Calculated properties

When La8P3S5 in R-3m is calculated with r2SCAN+rVV10, the product of resistivity and electron mean free path along the least favourable axis is 19.4 ×10⁻¹⁶ Ω m².
We ran r2SCAN on MnPd14Te in Amm2 and found that its density of states at the Fermi level is 1.13 per eV per atom.
When Sr2LaAu6 in P6/mmm is calculated with r2SCAN, the number of 5d electrons per lanthanum atom in filled states is 2.1, the barycentre of the filled part of the La 5d band referenced to the Fermi energy is -2.94 eV, the number of 4f electrons per lanthanum atom in filled states is 0.2, the barycentre of the filled part of the La 4f band referenced to the Fermi energy is -2.48 eV, the number of 5d electrons per gold atom in filled states is 9.8 and the barycentre of the filled part of the Au 5d band referenced to the Fermi energy is -4.58 eV.
When Ca3Zn4Al7 in C2/m is calculated with r2SCAN, the stiffness coefficient c11 is 133 GPa, the stiffness coefficient c12 is 25.7 GPa, the stiffness coefficient c13 is 27.2 GPa, the stiffness coefficient c22 is 133 GPa, the stiffness coefficient c23 is 45.6 GPa and the stiffness coefficient c33 is 129 GPa.
We ran r2SCAN+rVV10 on Y4PtTe2Se in P2/m and found that its average net Bader charge per Y atom is 1.74 e, its average net Bader charge per Pt atom is -2.53 e, its average net Bader charge per Te atom is -1.43 e and its average net Bader charge per Se atom is -1.57 e.
We ran r2SCAN on CeAuAl in Pnma and found that its d ln μ/d ln V of the magnetic moment μ is 0.90 and its modulus of hydrostatic compression is 77.0 GPa.
We ran r2SCAN on Ca8Rh3Ag2 in Cmmm and found that its Fermi-level DOS projected onto Ca 3d orbitals (per eV per Ca atom) is 0.27, its Fermi-level DOS projected onto Rh 4d orbitals (per eV per Rh atom) is 0.18 and its Fermi-level DOS projected onto Ag 4d orbitals (per eV per Ag atom) is 0.009.
We ran r2SCAN on Zr3Rh4As4 in Pm and found that its average volume per atom is 17.5 Å³/atom.
When Tm2Ni2Sn in P4/mbm is calculated with r2SCAN, the plasma frequency ω_p is 4.23 eV, the RMS Fermi velocity is 4.88 ×10⁵ m/s, the ρλ is 14.6 ×10⁻¹⁶ Ω m², the smallest intraband plasma frequency is 3.38 eV, the ħω_p (max) is 5.57 eV and the figure of merit ρλ along the optimal transport axis is 9.55 ×10⁻¹⁶ Ω m².
We ran r2SCAN on La7Ir2Te2 in Imm2 and found that its net magnetic moment μ is 0.04 μB/atom.
When BiZrCl2 in P-1 is calculated with r2SCAN+rVV10, the shortest Zr–Cl bond length is 2.54 Å and the shortest Bi–Zr bond length is 2.98 Å.
When Li2Y2Ge3 in Cmcm is calculated with r2SCAN, the product of resistivity and electron mean free path along the least favourable axis is 108 ×10⁻¹⁶ Ω m².
When YCu4 in I4/mmm is calculated with r2SCAN, the reflectance trough wavelength is 470 nm and the reflectance at the dip is 42 %.
We ran r2SCAN on Nb2Ru5Ir in Pbam and found that its lightness (L*) is 82, its a* value is 0.00, its yellowness (b*) is -8 and its C* is 8.
We ran r2SCAN on LaIrCuGa2 in P4/nmm and found that its width of the photon-energy range with hyperbolic dispersion is 0.00 eV and its mean ε2 over 800–2500 nm (interband only, no Drude term) is 36.
When Ca4MgNb3N8 in R-3m is calculated with r2SCAN, the Fermi-level DOS projected onto Ca 3d orbitals (per eV per Ca atom) is 0.12, the Fermi-level DOS projected onto Nb 4d orbitals (per eV per Nb atom) is 0.41 and the Fermi-level DOS projected onto N 2p orbitals (per eV per N atom) is 0.069.
When La2TmInO6 in P21/c is calculated with r2SCAN shifted to the HSE06 gap, the principal refractive index at 589 nm (axis nearly normal to the ab plane) is 2.02, the refractive index at 589 nm for light polarized along b is 2.05 and the index of refraction at 589 nm along a principal axis tilted 4° from a is 2.06.
We ran r2SCAN on RbZn2SbH2 in Cmcm and found that its electron DOS effective mass is 2.0 m_0, its N_c at 300 K is 7e+19 per cm³, its spacing of the two lowest CBs is 0.52 eV, its hole effective mass is 0.86 m_0, its density of states effective mass of holes is 1.0 m_0 and its effective density of states in the valence band at 300 K is 2.5e+19 per cm³.
We ran r2SCAN on Sr3Ca2Al9 in R-3m (remark: metallic, and in good metals electrons carry most of the heat) and found that its electronic thermal conductivity from the Wiedemann–Franz law at 300 K is 21 W/m-K, its ratio of bulk to shear moduli (K/G) is 1.33, its longitudinal sound velocity is 5.82 km/s, its transverse wave speed c_T is 3.57 km/s, its average sound velocity is 3.94 km/s, its characteristic Debye temperature Θ is 406 K and its minimum lattice thermal conductivity κ_min is 0.86 W/m-K.
When BaBiTaO6 in P-31c is calculated with r2SCAN, the stiffness coefficient c11 is 184 GPa, the stiffness coefficient c12 is 102 GPa, the stiffness coefficient c13 is 46.2 GPa, the stiffness coefficient c33 is 82.5 GPa, the stiffness coefficient c44 is 29.5 GPa and the stiffness coefficient c15 is 14.3 GPa.
We ran r2SCAN shifted to the HSE06 gap on LiCdPdF6 in P42nm and found that its refractive index n (λ → ∞) is 1.67, its high-frequency dielectric constant is 2.78, its index of refraction n for 589 nm light is 1.71, its Δn (long-wavelength limit) is 0.019, its birefringence Δn at 589 nm is 0.017 and its direct absorption onset at α = 1 μm⁻¹ is 2.70 eV.
When Ca3SnCl8 in R-3m is calculated with r2SCAN+rVV10, the m_e* in the ab plane is 1.1 m_0 and the effective mass of electrons along the crystallographic c axis is 32 m_0.
We ran r2SCAN+rVV10 on Tl2BaPaCl8 in Pmmm and found that its electron DOS effective mass is 14 m_0, its N_c at 300 K is 1.4e+21 per cm³, its energy of the next same-spin conduction band above the lowest conduction band is 0.06 eV, its hole effective mass is 48 m_0, its density of states effective mass of holes is 16 m_0 and its effective density of states in the valence band at 300 K is 1.6e+21 per cm³.
When WMoSeS3 in P-6m2 is calculated with r2SCAN+rVV10, the energy separation ΔE to the next valence band is 0.00 eV.
We ran r2SCAN on Ti2PdCu in P4/mmm and found that its d ln μ/d ln V of the magnetic moment μ is 0.95 and its modulus of hydrostatic compression is 143 GPa.
We ran r2SCAN+rVV10 on Sc2CBr2 in P-3m1 and found that its average net Bader charge per Sc atom is 1.79 e, its average net Bader charge per C atom is -2.19 e and its average net Bader charge per Br atom is -0.69 e.
When Ti6C3O2N in C2/m is calculated with r2SCAN, the Im ε_inter at ħω = 3 eV is 6.7 and the Im ε_inter at ħω = 5 eV is 9.5.
We ran r2SCAN on NiIr4ZnGa2 in P4/mmm and found that its ε_1 at 633 nm is 2.3 and its ε_2 at 633 nm is 23.
When the 99Ru Mössbauer spectrum of URuAl in P-62m is calculated with r2SCAN, the average isomer shift relative to Ru metal is 0.15 mm/s.
We ran r2SCAN on BaCa3Pd in Cm and found that its Fermi-level DOS projected onto Ba 5d orbitals (per eV per Ba atom) is 1.01, its Fermi-level DOS projected onto Ca 3d orbitals (per eV per Ca atom) is 0.43 and its Fermi-level DOS projected onto Pd 4d orbitals (per eV per Pd atom) is 0.042.
When Rb3NaV2O7 in C2/m is calculated with r2SCAN, the calculated E_g is 3.85 eV.
When La4SiAsS2 in P2/m is calculated with r2SCAN+rVV10, the ε_1 at 633 nm is 4.9 and the ε_2 at 633 nm is 6.0.